Computed values

crystal, symmetry, case, method, remark, result
hexagonal La3AgSnSe7, P63, "substitutional arsenic impurity at the selenium site (As_Se) (site 2 of 3), 1 in 14", DFT-PBEsol, doubtful, net spin moment of the cell 0.332 μB; largest spin moment on one atom 0.079 μB
Sr2CuGe2, -, "(010) film, about 9 Å thick (on the ordered crystal's own axes), with Na for the outermost Sr", DFT-r2SCAN, -, density of states within about 0.2 eV of the Fermi level 0.384 states/eV per atom
hexagonal magnesium nitride (Mg3N2), P63/mmc, "(10-10) slab, 6.0 Å film", vdW-DF-cx, doubtful: it includes the strain energy of another functional's geometry, surface energy 1.44 J/m2
orthorhombic InSn, Pmmn, -, WC, -, density of states within about 0.4 eV of the Fermi level 0.476 states/eV per atom
rhombohedral Ni3AuBi8, R-3, -, WC, -, density of states within about 0.4 eV of the Fermi level 0.504 states/eV per atom
(101)-oriented tetragonal Ti3FeIr2 surface, P4/mmm, 5.6 Å film, BLYP, doubtful, density of states within about 0.2 eV of the Fermi level 0.679 states/eV per atom
LaNiAs2, P4/nmm, "(100) surface, 4.0 Å film", DFT-r2SCAN, -, surface energy 0.81 J/m2
(010)-oriented monoclinic Au3InAl surface, P21/m, 4.3 Å film, DFT-r2SCAN, -, mean distance to the nearest neighbour 2.642 Å; distance between the film's outermost nuclei 2.759 Å; shortest distance between two atoms 2.582 Å
NiAs-type titanium monosulfide, -, "substitutional zirconium impurity at the titanium site (Zr_Ti), 1 in 18", DFT (LDA), -, density of states within about 0.4 eV of the Fermi level 0.643 states/eV per atom
(100)-oriented orthorhombic Ba4GaO surface, Pmn21, 10.6 Å film, DFT-r2SCAN, -, density of states within about 0.2 eV of the Fermi level 0.583 states/eV per atom
Sr2SnS3, C2/c, -, PET-MAD-S 1.6 (machine-learned potential), without LO-TO splitting, top optical phonon 232 cm-1
(110)-oriented tetragonal Pd2Au2Al surface, I4/mmm, 8.2 Å film, DFT-r2SCAN, -, density of states within about 0.2 eV of the Fermi level 0.251 states/eV per atom